Y3N2 in P-3m1, #164
functional: r2SCAN+D4
energy of formation: -1.59 eV per atom

Ru3Pd in Fm-3m, #225
functional: r2SCAN meta-GGA
energy of formation: 0.53 eV per atom

barium cuprate (BaCuO2) in Cmcm, #63
functional: r2SCAN meta-GGA
energy of formation: -1.86 eV per atom

Bi4GeTe7 in P-3m1
functional: r2SCAN+rVV10
energy of formation: -0.23 eV per atom
lab value: formation enthalpy = -191 kJ/mol

Sr15Ge16RuO48 in I4mm, #107
functional: r2SCAN meta-GGA
energy of formation: -2.33 eV per atom

NaSrP in P-62m, #189
functional: r2SCAN meta-GGA
energy of formation: -0.99 eV per atom

HfNi2 in I4/mmm
functional: r2SCAN meta-GGA
energy of formation: -0.38 eV per atom

Li2PbSiO4 in P3121, #152
functional: r2SCAN meta-GGA
energy of formation: -2.33 eV per atom

PbCu16Si7Se16S8 in Pm
functional: r2SCANh
energy of formation: -0.43 eV per atom

Th2Si3 in Imm2, #44
functional: r2SCAN meta-GGA
energy of formation: -0.62 eV per atom

Zn3BeSe4 in P-43m, #215
functional: r2SCAN meta-GGA
energy of formation: -0.86 eV per atom

DyPdGe in Imm2
functional: r2SCAN meta-GGA
energy of formation: -1.06 eV per atom